First-principles data

| Compound | Space group | Case | Theory | Result |
|---|---|---|---|---|
| AuGaO4Sr2 | P4/mmm | fixed Ca2AuGaO4 cell | PBE+D4 | N(E) within ~0.2 eV of EF 0.145 states/eV per atom |
| CHfNZr | P4/mmm | - | revPBE | N(E) within ~0.2 eV of EF 0.231 states/eV per atom; ⟨vF⟩ 8.579 10⁵ m/s |
| bcc In | - | - | LAK | N(E) within ~0.2 eV of EF 0.482 states/eV per atom; ⟨vF⟩ 14.59 10⁵ m/s; elastic constant C11 17.75 GPa; elastic constant C12 17.29 GPa; elastic constant C44 -2.95 GPa |
| Co2Cu4PdPt | P4mm | under biaxial strain of +1.5% in the (001) plane, other dimensions fixed | PBE | N(E) within ~0.2 eV of EF 0.776 states/eV per atom; near-EF spin polarization -53.11 %; largest on-site spin moment 1.820 μ_B; strain-induced change in total energy 5.916 meV/atom; mean in-plane stress σ∥ (positive = tensile) 4.987 GPa |
| FeMnPt6 | P4/mmm | - | LDA | N(E) within ~0.2 eV of EF 0.867 states/eV per atom; near-EF spin polarization -2.50 %; largest on-site spin moment 3.553 μ_B |
| HgPbTe2 | R-3m | at p = 2 GPa | vdW-DF-cx | N(E) within ~0.2 eV of EF 0.302 states/eV per atom; ⟨vF⟩ 6.520 10⁵ m/s |
| SeSnTe | - | isolated sheet | PBE | N(E) within ~0.2 eV of EF 0.388 states/eV per atom |
| CoCu3 | Cmmm | +1% [100] uniaxial strain | PBEsol | N(E) within ~0.2 eV of EF 0.689 states/eV per atom; ⟨vF⟩ 3.392 10⁵ m/s; near-EF spin polarization -49.82 %; largest on-site spin moment 1.348 μ_B; strain-induced change in total energy 0.479 meV/atom; uniaxial stress (tension positive) 1.792 GPa |
| TiTa | Cmmm | +2.4% uniaxial strain along [100], other dimensions held | PBEsol | N(E) within ~0.2 eV of EF 1.890 states/eV per atom; ⟨vF⟩ 3.363 10⁵ m/s |
| Ta3NbC4 | Cmmm | - | PBE | N(E) within ~0.2 eV of EF 0.340 states/eV per atom |
| Ga2S5Sn2 | P-3m1 | fixed Ge2Ga2S5 cell | LDA | N(E) within ~0.2 eV of EF 0.179 states/eV per atom |
| N4Nb2TiZr | C2/m | -1% [100] uniaxial strain | AM05 | N(E) within ~0.2 eV of EF 0.324 states/eV per atom |
| MgReS6Sr2 | I4/m | - | PBEsol | N(E) within ~0.2 eV of EF 0.507 states/eV per atom; near-EF spin polarization 8.94 %; largest on-site spin moment 0.113 μ_B; structural energy difference relative to the Fm-3m form -82.46 meV/atom |
| C2SiW | P63mc | fixed TiSiC2 cell | PBEsol | N(E) within ~0.2 eV of EF 0.313 states/eV per atom |
| NbO4Ti | I-4m2 | (001) in-plane biaxial strain of +2.4% | PBE | N(E) within ~0.2 eV of EF 0.573 states/eV per atom; near-EF spin polarization 62.66 %; largest on-site spin moment 0.425 μ_B; strain-induced change in total energy 11.96 meV/atom; mean in-plane stress σ∥ (positive = tensile) 6.570 GPa |
| Pd2GaSb | Pmn21 | - | PBE | N(E) within ~0.2 eV of EF 0.279 states/eV per atom |